First-principles data

* orthorhombic Ba5P4 (Cmce), tellurium incorporated on the phosphorus sublattice (next to 1 P), sublattice concentration 1/16: DFT-r2SCAN a 16.60 Å, lattice parameter b 8.482 Å, unit cell dimension c 8.567 Å, ΔV/V (per-atom volumes) 1.816 %
* tetragonal AlP (P4_2/mnm), (001)-oriented surface, thickness t = 7.8 Å: PBEsol+D3(BJ) calculated Eg^dir 2.267 eV; vs measured: bulk AlP (F-43m): smallest direct gap = 3.62 eV